Simulation summary

MgZn3Se4 (space group I-42m) was studied in hybrid DFT (HSE06), where its theoretical energy gap equals 2.68 eV.
Cs₂NiPd₃F₁₂ (space group C2/m, #12) was studied in r2SCAN+U, where its mean Bader charge on cesium atoms equals 0.95 e, its mean Bader charge on nickel atoms equals 1.53 e, its mean Bader charge on palladium atoms equals 1.52 e and its mean Bader charge on fluorine atoms equals -0.67 e.
CaLa3GaSi3 (space group Pmm2) was studied in DFT (r2SCAN), where its shortest Si–Si bond length equals 2.51 Å, its minimum gallium–silicon bond distance d_min equals 2.56 Å, its minimum calcium–gallium bond distance d_min equals 3.13 Å and its minimum lanthanum–silicon bond distance d_min equals 3.16 Å.
Zr₂PtGa₂ (space group P4/mbm, #127) was studied in DFT (r2SCAN), where its D(E_F) with spin-orbit interaction equals 0.30 per eV per atom.
Within r2SCAN+rVV10 shifted to the HSE06 gap, IrInH₆ (space group C2, #5) is found to have a refractive index at 589 nm normal to the ab plane of 2.05, a b-axis refractive index at 589 nm of 2.37 and a refractive index n along [100] at λ = 589 nm of 2.39.
Within hybrid DFT (HSE06), CaFe2O4 (space group Pmmn) is found to have a size of the largest magnetic moment inside any iron atomic sphere of 4.04 Bohr magnetons and a size of the largest magnetic moment inside any oxygen atomic sphere of 0.34 Bohr magnetons. When CaFe2O4 (Pnma) is measured, the ordered moment is 4 μB (for Fe, 4.2 K).
NaRhO(AsO₄) (space group C2/c, #15) was studied in DFT (r2SCAN), where its minimum arsenic–oxygen bond distance d_min equals 1.69 Å, its minimum rhodium–oxygen bond distance d_min equals 1.89 Å and its minimum sodium–oxygen bond distance d_min equals 2.28 Å.
Within DFT (r2SCAN), RbKGa3 (space group I4/mmm) is found to have a theoretical energy gap of 0.43 eV.
K₃GaSb₂ (space group Ibam, #72) was studied in r2SCAN+rVV10, where its energy separation between the two highest valence bands equals 0.00 eV.
Within DFT (r2SCAN), V₃AuN (space group Pm-3m, #221) is found to have a L* (CIELAB colour) of 80, a colour parameter a* of -3, a colour coordinate b* of 6 and a chroma C* of 7.
Within DFT (r2SCAN), V4GaAl4 (space group I4/mmm) is found to have a V 3d partial density of states at the Fermi level per eV per V atom of 0.53, a Ga 4s partial density of states at the Fermi level per eV per Ga atom of 0.026, a Ga 4p partial density of states at the Fermi level per eV per Ga atom of 0.18 and an Al 3p partial density of states at the Fermi level per eV per Al atom of 0.14.
Within DFT (r2SCAN), LiMgPO₄ (space group Pnma, #62) is found to have an electron DOS mass m_de of 0.52 m₀, an effective density of states for electrons at T = 300 K of 9.3e+18 per cm³, a spacing of the two lowest CBs of 1.34 eV, an effective mass of a hole (m*_h) of 3.3 m₀, a valence-band density-of-states effective mass of 3.4 m₀ and an effective density of states in the valence band at 300 K of 1.5e+20 per cm³.